compound & symmetry & theory & remark & E$_{f}$ [eV per atom] \\
\hline
rhombohedral CaLu$_{2}$SnO$_{6}$ & No. 146 & r²SCAN+D3(BJ) & - & -3.18 \\
Pd5Pt & P4/mmm & PET-OMAD-S (machine-learned potential) & - & -0.01 \\
cubic SnCuGe & No. 216 & HSE06 & - & 0.16 \\
tetragonal Na2TlPSe4 & I-42m & TPSS & doubtful: it includes the strain energy of another functional's geometry & -0.62 \\
BaCaZnBiAs & Cmc21 & mBEEF & doubtful: it includes the strain energy of another functional's geometry & -0.94 \\
trigonal Nb$_{5}$RuCN$_{5}$ & No. 156 & HSE06 & doubtful: it includes the strain energy of another functional's geometry & -0.68 \\
tetragonal NaBaAgVSe$_{4}$ & No. 82 & optB88-vdW & doubtful: it includes the strain energy of another functional's geometry & -1.01 \\
orthorhombic BaMgAuGa$_{2}$ & No. 44 & r²SCAN & - & -0.56 \\
rhombohedral Sc$_{2}$SiTe & No. 166 & AM05 & - & -0.97 \\
MgSn2BiAs & Cmc21 & LDA & doubtful: it includes the strain energy of another functional's geometry & -0.07 \\
InB3N4 & P-4m2 & LDA & doubtful: it includes the strain energy of another functional's geometry & -0.82 \\
ZrV2N3 & P4/mmm & PBEsol & - & -1.29 \\
cubic NaLi$_{3}$H$_{4}$ & No. 221 & LDA & - & -0.43 \\
orthorhombic InAl$_{4}$As$_{3}$Bi$_{2}$ & No. 44 & HSE06 & doubtful: it includes the strain energy of another functional's geometry & -0.30 \\
hexagonal Ta$_{3}$Te$_{4}$ & No. 176 & HSE06 & - & -0.43 \\
cubic Sr$_{3}$CaSO$_{3}$ & No. 221 & r²SCAN & - & -2.58 \\